[r²SCAN+SOC] orthorhombic Ga₂Al₃P₃Sb₂ (Imm2), (100) surface, 8.1 Å thick layer (remark: doubtful: it includes the strain energy of another functional's geometry): surface energy = 0.71 J/m2
[HSE06] monoclinic La₃YPt₈ (Cm), Ag substitutional on Pt (Ag_Pt) (site 1 of 4), site fraction 1/24: density of states within about 0.4 eV of the Fermi level = 0.357 states/eV per atom
[PET-OMat-S (machine-learned potential)] orthorhombic NbW₃Mo₂ (Imma): volume = 16.4 Å³/atom
[HSE06] cubic Pb₂SiGeO₆ (Fm3̄m): calculated band gap = 1.66 eV
[SG4] orthorhombic Nb₅Mo (Cmmm), (010) surface, 20.5 Å thick layer: surface energy = 2.44 J/m2
[r2SCAN] γ-CuTi-type TiAg, Ni substitutional on Ag (Ni_Ag), 25% Ni doping: density of states within about 0.4 eV of the Fermi level = 0.583 states/eV per atom
[r2SCAN] tetragonal ordered Mg₀.₅Cd₀.₅Se (I4̄2d): hole mass (harmonic mean over directions) = 0.428 m_e, shear modulus (Hill average) = 16.38 GPa, Young's modulus (Hill average) = 44.33 GPa, elastic constant C11 = 62.46 GPa, elastic constant C12 = 44.12 GPa, elastic constant C13 = 44.17 GPa
[HSE06] Ca₃PtAl₃Sn₂, (101̄0)-oriented film, thickness ≈ 12 Å, indices referred to the ordered cell, Li substituted for the outermost Ca: density of states within about 0.2 eV of the Fermi level = 0.374 states/eV per atom
[optPBE-vdW] W2TiSiC4 (P3m1), (11-20) surface, 8.0 Å film: ionization energy = 4.68 eV
[HSE12] orthorhombic Mg₂HgS₃ (Fdd2), (010) surface, 18.2 Å thick layer: electron affinity = 3.79 eV
[r2SCAN] ThPtAl (P-62m), (10-10) surface, 12.5 Å film: surface energy = 1.57 J/m2
[MACE-MPA-0 (machine-learned potential)] orthorhombic GeAl₂O₄ (Ama2), neutral antisite Al on the Ge sublattice (Al_Ge), 42-atom cell, μ_i = μ_i(pure element): formation energy = -1.83 eV
[PBEsol] tetragonal Co₂WSi₂ (I4/mmm), Mo substitutional on W (Mo_W), site fraction 1/5: density of states within about 0.4 eV of the Fermi level = 0.737 states/eV per atom
[PBEsol] SrMg8Zn4 (C2/m), neutral Mg-on-Zn antisite, 26-atom cell, from the pure elements: formation energy = 0.34 eV
[rev-vdW-DF2] orthorhombic La₄PdSn₃ (Pmm2), neutral Sn vacancy (V_Sn) (site 3 of 3), 32-atom cell, μ_i = μ_i(pure element) (remark: doubtful: it includes the strain energy of another functional's geometry): formation energy = 2.10 eV
[rev-vdW-DF2] rhombohedral B₂PSb (R3m), (112̄0) surface, 3.5 Å thick layer (remark: doubtful: it includes the strain energy of another functional's geometry): surface energy = 0.98 J/m2